First-principles data

TeO2 (P212121) by HSE -> calculated band gap Eg 4.1 eV [experiment: TeO2 (α, P41212): optical gap 3.75 eV]
VCsTe₂ (C2/c) by HSE12s -> calculated band gap Eg 1.1 eV
Al₂In₂P₃Sb (Cm) by HSE -> calculated band gap Eg 1.4 eV
MgLuNO (P4/mmm) by HSE -> calculated band gap Eg 2.1 eV
SnSrO₃ (C2/m), at the lattice parameters of CaSnO₃ by HSE -> calculated band gap Eg 4.1 eV [experiment: unstrained SnSrO3 (perovskite, Pnma): optical gap 4.06 eV]
AgAu5Cd2 (I4/mmm) by HISS -> calculated band gap Eg 0.0 eV
AlBNAs (Pmm2), at the lattice parameters of AlBNP by MS-B86bl -> calculated band gap Eg 0.0 eV
Pd₂Sc (Fddd) by HSE12 -> calculated band gap Eg 0.0 eV